crystal; space group; case; functional; result
Mo1 S4 Ta1; -; two-dimensional crystal; GGA-PBE; electron work function 5.94 eV
Y2ScInN4; Pmmm; -; TPSS; electron effective mass 0.20 m0
C1 Nb1 P1 Ti1; R3m, rhombohedral; -; PET-OMat-S (machine-learned potential); frequency of the lowest Γ-point optical mode (negative values denote imaginary frequencies) 199.8 1/cm
NaCl-type SnAs; -; -; GGA-PBE; K0 65 GPa